Simulation summary

RPBE run on H at an interstitial site in the Σ3(111)[11̄0] symmetric tilt grain boundary of bcc Mo, one H per 0.17 nm² of grain boundary, 0 K tensile test along the boundary normal without Poisson contraction, 30-site bicrystal, smallest width 4.5 Å, boundary separation 14 Å, strain referenced to the pristine bicrystal length, tensile positive finished: normal stress under 16.5% tensile strain = 29.8 GPa
transition-state theory on optB88-vdW//r2SCAN+rVV10 run on amorphous SiO2 with 4.1 OH per nm², bis(ethylcyclopentadienyl)ruthenium adsorbed on a full inhibitor layer of trimethoxy(phenyl)silane (bound by SiPh(OMe)3 + H* → SiC8H11O2* + CH4O; 2.1 per nm²), 1.45 nm² cell, gas at 10 Pa (remark: not checked against measurements; one patch of a glass that a learned potential made; the slab has a lower form; with estimated vibrations) finished: base-10 logarithm of the equilibrium fractional coverage of the intact adsorbate at 250 °C, without reactions = -5.9
LAK on r2SCAN geometries run on a-InZnO (In:Zn = 1:2), Zn atom (bonded to 4 O; 3.86 Å from the defect) at an O vacancy holding two H (charge +2; as one H on metal and a hydroxyl; the missing O was bonded to 2 In and 2 Zn; nearest metals Zn at 1.9 Å, In at 2.0 Å, In at 2.3 Å, Zn at 3.0 Å and Zn at 3.5 Å) (remark: such values missed their lab check; a learned potential made the glass) finished: ⁶⁷Zn C_Q = 18.8 MHz
r2SCAN + Boltzmann transport with a constant relaxation time run on 1T-hafnium(IV) telluride [No. 164], at the r2SCAN equilibrium geometry (remark: this method missed its lab check on Hall coefficients for a constant mean free path; without dispersion, so weakly bound layers or chains may lie too far apart; its Fermi surface is small, so slight doping could change this greatly; it has a gap, or nearly one, in some functional, so may be no metal; the lattice has imaginary phonons at 295 K in one or more functionals; the mean Hall coefficient's sign depends on the scattering that is assumed; so anisotropic that a polycrystal's value can lie far from the mean) finished: normal Hall coefficient at 295 K (low field along a, negative for n-type conduction) = -99.8 ×10⁻¹⁰ m³/C, low-field ordinary Hall coefficient RH at 295 K for B ∥ c = 569 ×10⁻¹⁰ m³/C, orientation-averaged normal Hall coefficient at 295 K (low field, negative for n-type conduction) = 123 ×10⁻¹⁰ m³/C
DFT (PBEsol) run on 3C-SiC [F-43m], interstitial Zn, charge +2 finished: Zn–C distance to the 4 nearest C neighbors = 1.95 Å, force constant k of the Zn–C stretch (4 nearest C atoms) = 10.6 eV/Å², Zn–Si distance to the 6 nearest Si neighbors = 2.34 Å, force constant k of the Zn–Si stretch (6 nearest Si atoms) = 7.7 eV/Å²
LDA on r2SCAN+rVV10 geometries run on unsupported 6-cation-layer HfO₂ (001) slab cleaved from the tetragonal P42/nmc phase, indices based on a 3.6 × 3.6 × 5.2 Å unit cell, bare surfaces (remark: not checked against measurements) finished: γ_surf (mean of both faces) = 1.75 J/m2, E_rel (reference: bulk monoclinic P21/c) = 576.9 meV per cation, total energy of the corresponding bulk phase relative to the bulk m-phase (P21/c) = 114.6 meV per cation, magnitude of the vacuum-level offset between the two faces = 0.00 eV
DFT (PBEsol) run on OH-modified Si(111) with one Si–OH bond at every surface Si atom, band of the torsion of OH bonded to Si (mixed with the motion of the slab's own bonds; 6 modes per cell), 1.2 nm² surface cell (remark: not checked against measurements; an idealized termination; rough, from few k-points) finished: infrared intensity per cell, sum of the two in-plane polarizations = 0.6 km/mol
DFT (r2SCAN) run on InGaZnO₄ (indium gallium zinc oxide) [No. 10], point defect Pt_{Ga}, cation-ordered cell, minimum-energy defect configuration for every charge state (remark: not checked against measurements) finished: ΔV_rel (q = +1, EF = EV) = 7.4 Å³, relaxation volume of the defect with charge +1, electron chemical potential at the CBM = 10.6 Å³, gradient of formation energy against tensile biaxial strain, (001) plane, charge +1, p-type limit (EF at VBM) = -26 meV/%, linear coefficient of E_f(ε) for uniaxial stress in the [100] direction, ε > 0 in tension, charge state +1, εF at the VBM = 53 meV/%
DFT (r2SCAN) run on interstitial O at the (131) twin boundary in C54 TiSi2, one solute atom per 0.73 nm², with a the shortest axis and c the longest (remark: not checked against measurements) finished: segregation energy at the most stable site, relative to an interstitial site in bulk TiSi₂ (negative = favourable) = -1.13 eV
r2SCAN+rVV10//rev-vdW-DF2 run on cyclo-C(CHC)CCCHCH adsorbed on Rh(211) (remark: the same calculation in rev-vdW-DF2 missed its lab check; the slab's lower magnetic state isn't used) finished: formation energy w.r.t. CH₄(g) + H₂(g) = 7.99 eV
LAK on r2SCAN geometries run on In-Ga-Zn oxide (amorphous, 1:2:1 metal atomic ratio), In atom (neighbours O at 2.13, 2.18, 2.20, 2.22 and 2.46 Å; nearest metal Zn at 3.15 Å; 1.93 Å from the defect) with the most spin in its sphere at an O vacancy (charge +1; the missing O was bonded to 1 In, 1 Ga and 1 Zn; nearest metals In at 1.9 Å, Zn at 2.0 Å, Ga at 2.7 Å, Zn at 3.4 Å and Ga at 3.5 Å) (remark: not checked against measurements; a learned potential made the glass; it may ionize in a larger cell; the isotropic part lacks core polarization; this form is never the stable one in HSE06) finished: isotropic hyperfine parameter a for In-115 = 3666 MHz, ¹¹⁵In hyperfine interaction along the principal axis of weakest coupling = 3595 MHz, ¹¹⁵In HFCC (intermediate-magnitude principal component) = 3596 MHz, principal value of A(¹¹⁵In) with the largest magnitude = 3809 MHz
r2SCAN+rVV10 on rev-vdW-DF2 geometries run on adsorbate-free Ru(0001) surface, ordered monolayer of the phosphonic acid C11H26NO3P (R-PO(OH)2 → RPO3H* + ½ H2, R = 11-aminoundecyl), molecular coverage 4.54 nm⁻², 2 per periodic cell (remark: this kind of calculation missed its lab check; such changes were mostly too negative) finished: work function shift ΔΦ on coating = -2.96 eV